DFT results

r2SCAN+U run on Ba7PbCu24O32 in Fmmm finished: bulk modulus = 89 GPa
r2SCAN+U run on NaFe3O5 in Cmcm finished: bulk modulus = 146 GPa
DFT (r2SCAN) run on Mg3V2O8 in R-3m finished: bulk modulus = 126 GPa
DFT (r2SCAN) run on KLaSiS4 in P2_1 finished: bulk modulus = 22 GPa